Compound & Symmetry & Case & Theory & Remark & Result \\
\hline
Be_Cu substitutional defect in amorphous Cu50Ta50 & - & mean over sites & PBEsol on r2SCAN geometries & the same calculation in r2SCAN missed its lab check; a learned potential made the glass; only 2 sites gave a value; sites were chosen for an easy hop of the host's atom & ΔQ relative to Cu self-diffusion (ΔEm − Eb, vacancy mechanism, Eb > 0 for attraction) -0.03 eV \\
W on Ga's site with added H near the interface of amorphous Al2O3 on β-Ga2O3(-201) & - & 0.3 Å into the β-Ga2O3 from interface 1 & r2SCAN & one site in one model; one charge is only metastable; includes a wider rearrangement of the stack; not checked against measurements & (0/-1) trap energy level above the β-Ga2O3 valence band (ET − EV) 4.21 eV \\
TaN & P-6m2 & isolated 1.3 nm thick (0001) slab, 9 atomic layers, both faces Ta-terminated, with 6.7 N atoms/nm² adsorbed in an ordered layer on the top face, 300 K, current along [11-20] & PBEsol + non-self-consistent spin-orbit coupling on rescaled r2SCAN geometries & not checked against measurements; a slightly lower magnetic state may exist; for the clean film: functionals differ widely on its moments & ballistic conductance normalised by that of the bare film for the same transport direction 0.928 \\
a-GaZnO (Ga:Zn = 1:2) & - & O atom (neighbours Zn at 1.93 Å (which has 4 O), Zn at 1.94 Å (4 O), Zn at 1.96 Å (4 O), Zn at 2.05 Å (5 O); 2.56 Å from the defect) at an O vacancy (charge 0; the missing O was bonded to 1 Ga and 3 Zn; nearest metals Ga at 1.4 Å, Zn at 1.6 Å, Zn at 2.2 Å, Zn at 2.3 Å and Zn at 3.2 Å) & r2SCAN with half a core hole & such values missed their lab check; a learned potential made the glass & O K-edge onset energy relative to that of the same atom in the defect-free cell -0.26 eV; O K-edge absorption centroid shift relative to the same atom without the defect -0.21 eV \\
amorphous InGaZnO_x (In/Ga/Zn molar ratio 2/1/3) & - & Zn atom (bonded to 4 O; 3.63 Å from the defect) at interstitial H (charge -1; as H on metal; nearest metals Zn at 1.7 Å, Zn at 1.7 Å, Zn at 2.5 Å, Zn at 2.7 Å and In at 3.0 Å) & HSE06 on r2SCAN geometries & such values missed their lab check; a learned potential made the glass; usually not the lowest form at this charge; includes a lasting rearrangement of the glass & electric quadrupole interaction constant C_Q(⁶⁷Zn) -13.1 MHz \\
gas-phase dissociative ionization e⁻ + Fe(CO)4(NMe3) → Fe(CO)3(NMe3) + CO⁺ + 2 e⁻ & - & - & ωB97M-V//ωB97X-D3(BJ) & not checked against measurements; the double hybrid and the other functionals disagree & thermodynamic threshold (T = 0 K) 15.17 eV \\
bixbyite Y2O3 & - & iron replacing yttrium, on the Y site with 6 O neighbours at a mean 2.28 Å, net spin 4 μB at charge -1 and 3 μB at charge -2, in a metastable form at charge -1 & HSE06 & such values missed their lab check & Franck–Condon relaxation energy in charge state -1 after a vertical transition from charge state -2 1.32 eV; Huang–Rhys factor S for relaxation in charge state -1 from the geometry of charge state -2 45; effective phonon frequency ħΩ for charge state -1 in the -1/-2 configuration coordinate diagram 25 meV; Franck–Condon relaxation energy in charge state -2 after a vertical transition from charge state -1 1.27 eV; Huang–Rhys factor S for relaxation in charge state -2 from the geometry of charge state -1 38; effective phonon frequency ħΩ for charge state -2 in the -1/-2 configuration coordinate diagram 28 meV \\
amorphous InGaZnO_x (In/Ga/Zn molar ratio 5/1/6) & - & Zn atom (bonded to 4 O; 3.48 Å from the defect) at interstitial H (charge -1; as H on metal; nearest metals Zn at 1.7 Å, In at 1.9 Å, Zn at 2.2 Å, Zn at 3.3 Å and Zn at 3.3 Å) & r2SCAN & not checked against measurements; a learned potential made the glass; usually not the lowest form at this charge; without the cell's charged background, about 0.2 eV higher per unit of positive charge; with the core hole its sign may differ & initial-state Zn 1s binding energy relative to the average for zinc in the defect-free film -0.03 eV; initial-state Zn 1s core-level binding energy shift relative to the same atom in the defect-free structure -0.23 eV \\
[TiF5(OH)]²⁻(aq) + H⁺(aq) + e⁻ ⇌ [TiF5(H2O)]²⁻(aq) & - & - & r2SCAN-D4/SMD//B3LYP-D4 with 12 explicit outer waters & the method's mean absolute error on like measurements is 0.30 V & E°_red (vs. SHE) -0.79 V \\
AlN & - & nitrogen self-interstitial neighboring a nitrogen self-interstitial, charge +1, C1 symmetry, local vibrational mode: the highest of 3, shared by the defect's N and N & HSE06 at r2SCAN's lattice & - & harmonic frequency 1353 cm^-1 \\
α-cristobalite SiO2(101) with 4.9 single silanols per nm² & - & gain peak (mostly the O-H stretch of weakly hydrogen-bonded OH bonded to Si; the highest in wavenumber of 3 such) in the infrared difference spectrum (after less before, reacting groups only, field normal to the surface, 20 cm-1 line width) of the step Hf-O-H* + ZrCl4 → Hf-O-ZrCl3* + HCl (earlier: HfCl4 binds at O-H and loses Cl as HCl, then H2O replaces the grafted group's Cl with OH, releasing HCl (three times)), 1.6 nm² cell & r2SCAN+rVV10 & such values missed their lab check in r2SCAN+rVV10; the product may have lower forms & harmonic vibrational frequency 3777 cm^-1 \\
gaseous PH2(CF3) & - & name: (trifluoromethyl)phosphine & binary-encounter-Bethe (BEB) theory on G0W0 levels//ωB97X-D3(BJ) & this method missed its lab check & maximum of the total ionization cross section σ_ion(E) for electron collisions 8.80 Å² \\
SrF2(111) & - & reaction Sr(PMe3)* + 2 F* → Sr vacancy + SrF2(PMe3)(g) at a top Sr atom (originally bonded to 7 F), 1.29 nm² cell & r2SCAN+rVV10 & not checked against measurements & energy cost of releasing the etch product from the surface into the gas phase 6.55 eV \\
InP & - & niobium replacing indium, net spin 0 μB at charge +2 and 1 μB at charge +1 & HSE06 & such energies were too low in their lab check & vertical emission energy for radiative capture of an electron by the defect in charge state +2 0.93 eV; vertical electron photoionization energy of the defect in charge state +1 1.26 eV; photon energy of vertical emission on hole capture at charge +1, if radiative 0.08 eV; vertical excitation energy from the VBM to the defect level, initial charge state +2 0.42 eV \\
Ni at the Σ7(321)[-111] symmetric tilt GB in fcc Rh & - & substituting for Rh, 3.7 solute atoms per nm² & PBEsol + Landauer transport & the same calculation in r2SCAN missed its lab check on pure metals' clean boundaries; what a magnetic solute adds depends strongly on the functional; the functionals differ on the solute's moment; may not be converged; its magnetic state is unsure & spin-up channel area-specific resistance 0.917 fΩ m²; spin-down resistance-area product 0.917 fΩ m² \\
bare Ir(111) & - & N atom (bonded to H and 2 C, and to Ir of the surface) of intact adsorbed HNEt2, coverage 0.98 per nm² & PBEsol ΔSCF on r2SCAN+rVV10 geometries & its lab check passed, but had no case like this & N 1s core-level binding energy relative to EF (calibrated against one experimental peak) 399.70 eV \\